Computed values

| Formula | Space group | Case | Method | Result |
|---|---|---|---|---|
| Ca2MgCu4Ga3 | P-4m2, tetragonal | - | DFT-HSE06 | calculated band-gap energy 0.0 eV |
| KClF6 | R-3m, rhombohedral | biaxially strained by +0.8% in the (11-20) plane | DFT-HSE06 | out-of-plane strain ε⊥ for the (11-20) orientation -0.565 % |
| L12 Pd3Au | - | - | DFT-PBEsol | E_form -0.1 eV per atom |
| Li14Mn2O9 | P-3 | +3% biaxial strain in the (0001) plane | DFT-PBEsol | magnetization M 0.4 Bohr magnetons per atom |